Formula & Space group & System & Method & Remark & Result \\
\hline
ordered Hf0.5Ti1.5IrAl8 & I4mm & - & PET-OMat-S (machine-learned potential) & - & formation energy per atom -0.5 eV atom⁻¹ \\
Ta2Mn3Si & P63/mmc & (10-10) surface, 8.3 Å film & PBEsol & - & mean nearest-neighbour (NN) spacing 2.454 angstrom; slab thickness between the outermost nuclei 7.292 angstrom; shortest nearest-neighbor distance 2.105 angstrom \\
ordered Cd0.75Zn0.25S0.25Te0.75 & Amm2 & neutral Zn_S, 32-atom cell, from the pure elements & HSE06 & doubtful: it includes the strain energy of another functional's geometry & formation energy E_f 3.3 eV \\
MgPbSnSe3 & P3m1 & neutral v_Se (next to 3 Pb and 3 Sn), 54-atom cell & PBEsol & - & calculated maximum bandgap in the neighbourhood of the Fermi energy 0.370 eV; calculated E_LUMO − E_HOMO 0.370 eV \\
LaPdIn4Ga2 & P4/mmm & Cd substituting for In, 1 in 16 & LDA & doubtful: it includes the strain energy of another functional's geometry & substitution energy 0.1 eV \\
GdP5(001) surface & P21/m & 10.4 Å film & HSE06 & doubtful: the cell's symmetry or starting geometry may have kept it from a lower structure & work function Φ 3.7 eV \\
Zr4Ta2C5 & C2/m & - & PBEsol & - & electronic DOS in a window of about ±0.4 eV centered on the Fermi energy 0.291 states/eV per atom \\
CoIn4 & Pm-3m & - & LAK & - & electronic DOS in a window of about ±0.4 eV centered on the Fermi energy 0.451 states/eV per atom \\